formula, space group, case, functional, result
hexagonal barium thallium antimonide (BaTlSb), P63mc, -, PET-OMat-S (machine-learned potential), Voigt–Reuss–Hill shear modulus 14.42 GPa; Young's modulus (Voigt–Reuss–Hill average) 36.32 GPa; single-crystal elastic constant C11 40.58 GPa; single-crystal elastic constant C12 15.04 GPa; single-crystal elastic constant C13 17.54 GPa; single-crystal elastic constant C33 45.56 GPa
orthorhombic Y-Sc-Rh compound Y2ScRh3, Cmmm, "(100) facet, 9.4 Å thick film", HISS, theoretical VBM–CBM gap 0.00 eV
rhombohedral ordered OsSi0.25Ge0.75, R3, -, HSE06 hybrid DFT, theoretical density 14.62 g/cm^3; avg. NN distance rNN 2.411 Å; lattice parameter a 6.899 Å; unit-cell parameter c 8.323 Å; average nearest-neighbor distance around Ge (CN = 4) 2.459 Å; average nearest-neighbor distance around Si (CN = 4) 2.408 Å
monoclinic ordered Mg0.375Cd0.25Zn0.375O, Cm, "V_Mg⁰ (site 1 of 3), supercell size: 32 atoms, reference: pure elements", r2SCAN meta-GGA, ΔEf 8.77 eV